Simulation summary

Crystal & System & Functional & Result \\
\hline
gaseous Cr(tBu-dad)2 & of the crystal in space group P-1, Z = 4 (primitive cell) & rev-vdW-DF2 & dipole moment 1.66 D; mean Cr-N bond length 1.911 Å; mean Cr-C bond length 2.346 Å \\
gaseous Cr(thd)2(bipy) & from the crystal with space group Pbcn, 4 formula units per primitive cell & rev-vdW-DF2 & dipole moment 0.54 D; mean Cr-O bond length 1.956 Å; mean Cr-N bond length 1.990 Å \\
gaseous BCl2(NC4H8) & name: dichloro(pyrrolidino)borane & ωB97M-V without VV10//ωB97X-D3(BJ) & dipole moment 3.64 D \\
gaseous MoH2(cyclo[C(CH2CH2)CHCHCHCH])(EtCp) & - & ωB97X-D3(BJ) & dipole moment 1.73 D \\